Q: What does r2SCAN meta-GGA give for Ag3Mg2In3S8 [R-3m]?
A: The crystal density is 5.20 g cm⁻³, the energy above the convex hull of competing phases is 51 meV/atom and the cohesive energy per atom is 3.48 eV per atom.

Q: What does DFT (PBEsol) give for Ra4Hg2SnBi [P4/mmm]?
A: The crystal density is 8.70 g cm⁻³ and the total DOS at the Fermi energy is 0.58 per eV per atom.

Task: estimate the r2SCAN+rVV10 result for AgBiTe2 (silver bismuth telluride) [R-3m].
Answer: crystal density 8.18 g cm⁻³, energy above the convex hull of competing phases 13 meV/atom and cohesive energy per atom 2.87 eV per atom
In experiments on AgBiTe2 (room-temperature phase, hexagonal), the density is 8.3 g/cm³ (298 K, not thermodynamically stable, X-ray).

Q: What does r2SCAN meta-GGA give for CdAlGe3Si3AsS [Cm]?
A: The crystal density is 4.09 g cm⁻³, the energy above the convex hull of competing phases is 85 meV/atom and the cohesive energy per atom is 3.82 eV per atom.